Calculated properties

[RPBE on rescaled r2SCAN geometries] cubic PtAl2 intermetallic (Fm-3m), Br trapped at a vacancy of Pt (remark: not checked against measurements; the lowest interstitial has a host atom off its site, which may take a high barrier to reach; in the undisturbed crystal it would dissolve less, bind to vacancies much more strongly and perhaps move faster): base-10 logarithm of the number of vacancies per host atom needed to bind half of the bromine atoms at 100 °C = -30.5, base-10 logarithm of the number of vacancies per host atom needed to bind half of the bromine atoms at 400 °C = -16.8, base-10 logarithm of the number of vacancies per host atom needed to bind half of the bromine atoms at 800 °C = -10.5
[r²SCAN] a-In–Ga–Zn–O with cation ratio In:Ga:Zn = 3:1:1, In atom (bonded to 6 O; 2.68 Å from the defect) at an O vacancy holding two H (charge +2; as one H on metal and a hydroxyl; the missing O was bonded to 4 In; nearest metals In at 2.1 Å, In at 2.5 Å, In at 2.6 Å, In at 3.1 Å and In at 3.7 Å) (remark: not checked against measurements; a learned potential made the glass; without the cell's charged background, about 0.2 eV higher per unit of positive charge; with the core hole its sign may differ): In 1s binding energy shift without final-state effects, relative to the In average in the defect-free film = 0.31 eV, initial-state indium 1s core-electron binding energy minus that of the same atom without the defect = 0.16 eV
[r²SCAN] C-site B near the boundary between SiO2 and polar-face 4H-SiC, 1.3 Å into the 4H-SiC from interface 1, the Si face, (0001), of 4H-SiC against SiO2, at a site bonded to 4 Si, Fermi level at the VBM of 4H-SiC, against α-rhombohedral B and graphite (remark: one site in one model; not checked against measurements): formation energy for a defect charge of 0 = 2.36 eV, formation energy for a defect charge of -1 = 2.78 eV
[HSE06 on r2SCAN geometries] a-In–Ga–Zn–O with cation ratio In:Ga:Zn = 2:1:3, Zn atom (bonded to 4 O at 1.92 to 2.18 Å), quenched structure 4, no defects (remark: such values missed their lab check; a learned potential made the glass): ⁶⁷Zn quadrupole coupling constant (C_Q) = -31.2 MHz
[PBEsol on rescaled r2SCAN geometries] trigonal tantalum nitride (Ta2N) (P-3m1), free-standing 0.71 nm thick (10-10) film, 8-layer slab, Ta-terminated on both sides, outermost Ta–Ta interlayer spacing 0.89 Å before relaxation (remark: this method missed its lab check on elements' work functions): WF = 4.27 eV
[PBEsol ΔSCF on r2SCAN+rVV10 geometries] AlN(0001) with 3/4 ML of F (1 ML = one per top-layer Al atom), surface Al atom (bonded to F and 3 N; 1.7 Å below the adsorbate-free surface's top heavy atom) beside intact adsorbed InMe3, adsorbed at an areal density of 1.00/nm² (remark: its lab check passed, but had no case like this; the slab has an unscreened polarization field; partly dissociated, with a bond stretched by over 18%; the slab's own field lowers the top's lines by roughly 0.55 eV against the substrate's; at best metastable, as a reacted form is lower; a bond of the surface opens): Al 2p3/2 core-level shift with respect to the substrate line = -0.48 eV
[r²SCAN] cubic Ta (Im-3m), N trapped at a vacancy, N coordination: 6 Ta, incl. E_f(vacancy), N source: NH3, H2 released (remark: not checked against measurements): solution energy E_sol excluding zero-point energy = 0.81 eV, solution energy E_sol including zero-point energy = 0.39 eV
[PBE0-D3(BJ)/SMD//B3LYP-D4] the aqueous cleavage of the Hf-O bond of Hf(OSiH3)2(OH)-OSiH3 (a cluster model of a silicate of Hf) by F⁻, 3 further explicit waters, etchant at 1 mol/L, a path on which the metal first binds the new group (remark: this method missed its lab check; includes the metal's uptake of water; the metal may hold too few waters; forms with a further bridge, which can be much lower, were left out): ΔGPC relative to isolated reactants (T = 25 °C) = -36.6 kJ mol⁻¹
[RPBE on rescaled rev-vdW-DF2 geometries] F diffusion toward the bulk at the Ir(111) surface, the most weakly bound atom of an adsorbed layer of 10.3 F atoms/nm² (6 per cell), with the others left on the surface, from its most stable site on the surface to that 2.15 to 4.3 Å deep (remark: not checked against measurements; the saddle leads to a state with a displaced host atom): overall electronic energy barrier (w/o ZPVE) = 6.12 eV
[r2SCAN+rVV10] Rh(100) + 13.9 N/nm² (adsorbed on the bare surface), reaction N(g) → N(surface), periodic surface cell, 1.15 nm² in area (remark: this method missed its lab check; a rebuilt layer, which a real surface needn't reach; its electronic state is in doubt; r2SCAN+rVV10's magnetism here may be an artefact): average reaction energy from zero to this coverage = -4.76 eV
[HSE06 ΔSCF on r2SCAN+rVV10 geometries] low-cristobalite SiO2 (101) facet carrying trimethylsilyloxy groups at 2.4/nm² and OH at 2.4/nm², C atom (in a molecule with no bond to the surface; bonded to 3 C and Hf; one of 2 alike) of intact adsorbed Hf(MeCp)2Me(OMe), adsorbed at an areal density of 0.61/nm² (remark: not checked against measurements; one of several forms of this termination): core-level C 1s binding-energy shift (relative to C bonded to 3 C and Hf in gaseous Hf(MeCp)2Me(OMe)) = -0.90 eV
[r²SCAN] rutile O2Ti (P4_2/mnm), Hg on the Ti site (Hg_{Ti}), total magnetic moment 0 μB for q = 0 and 1 μB for q = -1, metastable configuration at q = -1 (remark: one charge is never the lowest (negative U); one charge would lose its carrier to a band; depends on the cell's size; the host also self-traps holes; such values missed their lab check): emission FWHM at 0 K for hole capture in charge state -1 = 0.37 eV
[binary-encounter-Bethe (BEB) theory on G0W0 levels//ωB97X-D3(BJ)] gaseous IrBr(CO)3, name: bromotricarbonyliridium (remark: not checked against measurements): σ_ion (total, electron impact, 10 eV) = 0.321 Å², σ_ion (total, electron impact, 12 eV) = 1.57 Å², σ_ion (total, electron impact, 15 eV) = 3.86 Å², σ_ion (total, electron impact, 20 eV) = 7.51 Å², σ_ion (total, electron impact, 30 eV) = 13.4 Å², σ_ion (total, electron impact, 50 eV) = 18.2 Å²
[ωB97M-V//ωB97X-D3(BJ) (ωB97X-V for some structures)] reactant complex of the gas-phase ligand exchange Ni(tmeda)Cl2 + Al(CH3)3 → Ni(tmeda)(CH3)Cl + Al(CH3)2Cl, triplet; tmeda: tetramethylethylenediamine (remark: not checked against measurements): enthalpy minus the summed enthalpies of the isolated reactants, all at 298 K = -77.0 kJ mol⁻¹
[RPBE on rescaled r2SCAN geometries] hexagonal zirconium boride (ZrB2) (P6/mmm), C trapped at a vacancy of B, C at a site neighboring 3 B (remark: not checked against measurements): interstitial C–vacancy binding energy without zero-point correction (positive = attractive) = 5.71 eV, zero-point-corrected vacancy binding energy E_bind of interstitial C (ZPE from r2SCAN, positive when binding is favorable) = 5.76 eV
[r2SCAN+rVV10//rev-vdW-DF2] adsorbed CH3NC(CH3)NCH2 on Al-terminated Ni2Al3(10-11) (remark: the same calculation in rev-vdW-DF2 missed its lab check): adsorption energy (negative values indicate binding) = -4.34 eV, E_form (ref. CH4(g), NH3(g), H2(g)) = 2.57 eV
[LAK on r2SCAN geometries] amorphous In-Ga-Zn oxide (In:Ga:Zn = 2:1:2), Ga atom (bonded to 4 O; 1.58 Å from the defect) at an O vacancy (charge +2; the missing O was bonded to 2 In, 1 Ga and 1 Zn; nearest metals Ga at 1.6 Å, Zn at 2.1 Å, In at 2.6 Å, In at 2.8 Å and Zn at 3.4 Å) (remark: such values missed their lab check; a learned potential made the glass): nuclear quadrupole coupling constant C_Q of ⁷¹Ga = 25.0 MHz
[HSE06 ΔSCF on r2SCAN geometries] cubic GaP, Cd on the Ga site neighboring a missing Ga atom (Cd_{Ga}–V_{Ga}), charge -2, atom: Ga with 4 P at 2.36 to 2.63 Å, 3.5 Å from the defect (remark: such values missed their lab check, which had only other elements; one k-point can split like atoms by about 0.3 eV): Ga 2p BE shift vs. pristine crystal = -0.13 eV
[PBEsol on r2SCAN geometries] cubic titanium carbide (TiC) (Fm-3m), dissolved Ge, rich limits from the elemental reference phases or the onset of spontaneous vacancy formation, neglecting secondary compound phases (remark: the same calculation in r2SCAN missed its lab check): equilibrium Ea for C-vacancy-assisted diffusion from the ground-state site, Ti-rich = 2.49 eV, Q (V_C mechanism, equilibrium, C-rich, from the most stable site) = 3.16 eV
[r2SCAN ΔSCF on r2SCAN+rVV10 geometries] surface-fluorinated (-111)-oriented monoclinic HfO2 (fluorine areal density 18.3 nm⁻²), surface O atom (bonded to 2 Hf; 3.5 Å below the adsorbate-free surface's top heavy atom) beside intact adsorbed Si(OEt)4, adsorbed at an areal density of 0.76/nm² (remark: its lab check passed, but had no case like this; the surface is metastable, as it has a lower form; a bond of the surface opens): O 1s binding energy (referenced to the vacuum level of the adsorbate-free surface, calibrated to one measured line) = 536.86 eV, O 1s core-level shift with respect to the substrate line = -0.98 eV, O 1s initial-state shift vs. the substrate line = -0.83 eV, final-state component of the O 1s CLS (referenced to the substrate line) = -0.15 eV
[HISS] Si-I, substitutional Sb dopant neighboring a substitutional Zn dopant (Sb_{Si}–Zn_{Si}), total spin moment of 1 μB in the 0 charge state and 0 μB in the -1 charge state (remark: such values missed their lab check): vertical emission energy for recombination of a conduction band electron with the defect in charge state 0 = 0.77 eV, vertical photoionization energy for electron emission from charge state -1 = 1.13 eV, vertical emission energy for radiative hole capture at charge state -1 = 0.29 eV, vertical optical transition energy for hole ionization at q = 0 = 0.64 eV
[r2SCAN on HSE06 geometries] rutile SnO2 (P42/mnm), Cr on Sn's site, charge +2, spin 1, about C2v symmetry, nucleus: O with 2 Sn at 2.21 Å and 1 Cr at 2.26 Å, 2.26 Å from the atom with the most spin (remark: in a test radical the isotropic part was over 25% off the all-electron value): isotropic hyperfine interaction with the oxygen-17 nucleus = -49.6 MHz, anisotropic part b of the ¹⁷O hyperfine interaction (A∥ = a_iso + 2b) = -59.8 MHz
[transition-state theory on rev-vdW-DF2//r2SCAN+rVV10] otherwise H-saturated Ge(001)(2×1), reaction AsH3(g) → AsH2* + H* (dissociative adsorption; AsH2 goes to the Ge atom and H to the Sn atom) at the two atoms of one dimer (bare Ge and bare Sn), slab model with a 2.56 nm² lateral cell (remark: r2SCAN+rVV10 missed its lab check on barriers; a lower path may exist): log10(rate/s⁻¹) per free site from the gas at 1 Torr, 300 °C = 0.3, log10(rate/s⁻¹) per free site from the gas at 1 Torr, 400 °C = 0.6, log10(rate/s⁻¹) per free site from the gas at 1 Torr, 500 °C = 0.8, log10 k (s⁻¹) for barrier crossing from the adsorbed state, 300 °C = 5.7, log10 k (s⁻¹) for barrier crossing from the adsorbed state, 400 °C = 6.7, log10 k (s⁻¹) for barrier crossing from the adsorbed state, 500 °C = 7.4
[rev-vdW-DF2 on r2SCAN+rVV10 geometries] amorphous-phase La2Si2O7, reaction Si-O + NH3 → Si-NH2 + H-O of one molecule with one Si-O bond, averaged over 2 representative bonds (remark: the same calculation in r2SCAN+rVV10 missed its lab check on reaction energies; a learned potential made the glass; the search is unsure in glasses with a metal; at some sites the attacked bond doesn't fully break; at some sites it includes a lasting rearrangement of the glass): ΔE_rxn (vs. free molecule + empty glass, negative = favourable) = 1.01 eV